DFT results

- SnCdTe3 in R3m, rhombohedral: PET-OMat-S (machine-learned potential) (remark: without LO-TO splitting) top zone-centre optical mode 149 cm^-1
- Sn2GeSi in Cm, monoclinic: PBEsol (remark: without LO-TO splitting) top zone-centre optical mode 250 cm^-1
- W2NbSi6 in C2/m, monoclinic: PET-OMAD-S (machine-learned potential) (remark: without LO-TO splitting) top zone-centre optical mode 391 cm^-1
- CrMo3N4 in P-6m2, hexagonal: PET-OMat-S (machine-learned potential) (remark: without LO-TO splitting) top zone-centre optical mode 599 cm^-1